Computed values

Cu<sub>2</sub>SiTe<sub>3</sub> (Cc) by an optimally tuned hybrid (PBE-based) -> tuned share of exact exchange at short range 24.5 %, spread of the Wannier function that it's tuned on 5.00 Å²
CsTh2(PO4)3 (C2/c) by an optimally tuned hybrid (PBE-based) -> tuned share of exact exchange at short range 34.4 %, spread of the Wannier function that it's tuned on 0.90 Å²
LaInS<sub>3</sub> (Pnma) by an optimally tuned hybrid (PBE-based) -> tuned share of exact exchange at short range 24.4 %, spread of the Wannier function that it's tuned on 2.69 Å²
Ca<sub>3</sub>Zr<sub>2</sub>O<sub>7</sub> (Cmcm) by an optimally tuned hybrid (PBE-based) -> tuned share of exact exchange at short range 26.7 %, spread of the Wannier function that it's tuned on 1.18 Å²
Mg2ZnAs2 (P3m1) by an optimally tuned hybrid (PBE-based) -> tuned share of exact exchange at short range 27.4 %, spread of the Wannier function that it's tuned on 3.50 Å²
Hg<sub>2</sub>SnSiP<sub>4</sub> (I-4) by an optimally tuned hybrid (PBE-based) -> tuned share of exact exchange at short range 19.3 %, spread of the Wannier function that it's tuned on 3.67 Å²
Ge(TeO<sub>3</sub>)<sub>2</sub> (P2<sub>1</sub>/c) by an optimally tuned hybrid (PBE-based) -> tuned share of exact exchange at short range 25.3 %, spread of the Wannier function that it's tuned on 0.92 Å²
Cd2GeI6 (R-3m) by an optimally tuned hybrid (PBE-based) -> tuned share of exact exchange at short range 32.7 %, spread of the Wannier function that it's tuned on 3.56 Å²
tetragonal PbBi<sub>2</sub>Nb<sub>2</sub>O<sub>9</sub> by an optimally tuned hybrid (PBE-based) -> tuned share of exact exchange at short range 17.5 %, spread of the Wannier function that it's tuned on 2.22 Å²
ZnAlON (Pmc2<sub>1</sub>) by an optimally tuned hybrid (PBE-based) -> tuned share of exact exchange at short range 26.5 %, spread of the Wannier function that it's tuned on 1.43 Å²
ilmenite-type ZnGeO3 (R-3) by an optimally tuned hybrid (PBE-based) -> tuned share of exact exchange at short range 25.8 %, spread of the Wannier function that it's tuned on 0.90 Å²
AgHgCdAlS<sub>4</sub> (I-4) by an optimally tuned hybrid (PBE-based) -> tuned share of exact exchange at short range 29.3 %, spread of the Wannier function that it's tuned on 3.37 Å²
CaMg<sub>2</sub>Sb<sub>2</sub> (P-3m1) by an optimally tuned hybrid (PBE-based) -> tuned share of exact exchange at short range 31.1 %, spread of the Wannier function that it's tuned on 4.04 Å²
BiCu<sub>3</sub>S<sub>3</sub> (P2<sub>1</sub>2<sub>1</sub>2<sub>1</sub>) by an optimally tuned hybrid (PBE-based) -> tuned share of exact exchange at short range 25.0 %, spread of the Wannier function that it's tuned on 0.85 Å²
Ag<sub>3</sub>CuCl<sub>4</sub> (Pmn2<sub>1</sub>) by an optimally tuned hybrid (PBE-based) -> tuned share of exact exchange at short range 31.6 %, spread of the Wannier function that it's tuned on 3.30 Å²
Ca5Zr3F22 (P21212) by an optimally tuned hybrid (PBE-based) -> tuned share of exact exchange at short range 45.9 %, spread of the Wannier function that it's tuned on 0.60 Å²
SrZn<sub>2</sub>O<sub>3</sub> (Immm) by an optimally tuned hybrid (PBE-based) -> tuned share of exact exchange at short range 26.3 %, spread of the Wannier function that it's tuned on 1.15 Å²
orthorhombic ZnSiN<sub>2</sub> by an optimally tuned hybrid (PBE-based) -> tuned share of exact exchange at short range 25.9 %, spread of the Wannier function that it's tuned on 1.35 Å²
BaCu2SnSe4 (Ama2) by an optimally tuned hybrid (PBE-based) -> tuned share of exact exchange at short range 31.9 %, spread of the Wannier function that it's tuned on 2.67 Å²
trirutile ZnSb<sub>2</sub>O<sub>6</sub> by an optimally tuned hybrid (PBE-based) -> tuned share of exact exchange at short range 25.9 %, spread of the Wannier function that it's tuned on 0.82 Å²
wurtsalt ZnZrN<sub>2</sub> by an optimally tuned hybrid (PBE-based) -> tuned share of exact exchange at short range 16.8 %, spread of the Wannier function that it's tuned on 1.87 Å²
AgCN (R3m) by an optimally tuned hybrid (PBE-based) -> tuned share of exact exchange at short range 38.2 %, spread of the Wannier function that it's tuned on 1.64 Å²
TlMgSbO<sub>4</sub>·6H<sub>2</sub>O (Pmn2<sub>1</sub>) by an optimally tuned hybrid (PBE-based) -> tuned share of exact exchange at short range 26.3 %, spread of the Wannier function that it's tuned on 2.96 Å²
TlReO4 (I41/a) by an optimally tuned hybrid (PBE-based) -> tuned share of exact exchange at short range 56.4 %, spread of the Wannier function that it's tuned on 2.24 Å²
Li<sub>2</sub>SnSiS<sub>4</sub> (I-42m) by an optimally tuned hybrid (PBE-based) -> tuned share of exact exchange at short range 29.0 %, spread of the Wannier function that it's tuned on 2.46 Å²
zinc-blende GaP (F-43m) by an optimally tuned hybrid (PBE-based) -> tuned share of exact exchange at short range 22.6 %, spread of the Wannier function that it's tuned on 3.54 Å²
Ti2SnO6 (P-31m) by an optimally tuned hybrid (PBE-based) -> tuned share of exact exchange at short range 21.1 %, spread of the Wannier function that it's tuned on 1.06 Å²
MgSbF<sub>5</sub> (P2<sub>1</sub>/c) by an optimally tuned hybrid (PBE-based) -> tuned share of exact exchange at short range 47.7 %, spread of the Wannier function that it's tuned on 4.52 Å²
Sn<sub>2</sub>Te<sub>5</sub> (C2/m) by an optimally tuned hybrid (PBE-based) -> tuned share of exact exchange at short range 18.1 %, spread of the Wannier function that it's tuned on 4.89 Å²
monoclinic BiScO<sub>3</sub> by an optimally tuned hybrid (PBE-based) -> tuned share of exact exchange at short range 20.9 %, spread of the Wannier function that it's tuned on 1.49 Å²
SrBi<sub>2</sub>O<sub>6</sub> (P-31m) by an optimally tuned hybrid (PBE-based) -> tuned share of exact exchange at short range 19.8 %, spread of the Wannier function that it's tuned on 0.96 Å²